crystal  space group  functional  result
Mg4 O13 S3  P-43m, No. 215  PBE  theoretical density 1.37 g/cm3; cohesive energy 4.75 eV atom⁻¹
Mn1 O4 Ti2  I41/a, No. 88  r2SCANh  band gap calculated with the r2SCANh hybrid functional 0.96 eV; r²SCANh direct–fundamental gap difference 0.14 eV